Computed values

Task: estimate the r²SCAN+U result for orthorhombic AgCrO₆Se₂ [Pna2₁].
Answer: average Bader charge of Ag 0.72 e, average Bader charge of Cr 1.93 e, average Bader charge of Se 2.06 e and average Bader charge of O -1.13 e

Task: estimate the r²SCAN result for tetragonal AuCCrSc₂ [P4/mmm].
Answer: Bader volume averaged over Sc sites 10.6 Å³, Bader volume averaged over Cr sites 13.7 Å³, Bader volume averaged over Au sites 31.4 Å³ and Bader volume averaged over C sites 14.4 Å³

Task: estimate the r²SCAN+rVV10 result for triclinic O₇P₂Sn₂ [P-1].
Answer: mh* (22° from a) 0.83 m₀, hole effective mass at 26° from [110] 1.0 m₀ and hole effective mass at 15° from [011] 5.5 m₀

Task: estimate the r²SCAN+rVV10 result for KZnPdCl6 [C2].
Answer: electron effective mass along [010] 5.7 m₀ and me* (⊥ bc) 38 m₀

Q: What does r²SCAN+rVV10 give for rhombohedral K₄PuSe₈Y₃ [R-3m]?
A: The nearest-neighbour Y–Se distance is 2.88 Å, the nearest-neighbour Pu–Se distance is 2.93 Å and the nearest-neighbour K–Se distance is 3.25 Å.

Q: What does r²SCAN+U give for monoclinic MgMnO₆V₂ [Cm]?
A: The mh* (2° from c) is 2.0 m₀ and the hole effective mass along b is 46 m₀.

Task: estimate the HSE06 result for rhombohedral Br₂CSc₂ [R-3m].
Answer: theoretical minimum direct band gap 2.01 eV and theoretical energy gap including spin-orbit interaction 1.43 eV

Task: estimate the r²SCAN+U result for Zn2FeV3O8 [R-3m].
Answer: E_VBM − E_VBM(opposite spin) 1.34 eV and spin splitting between the conduction band edges 0.91 eV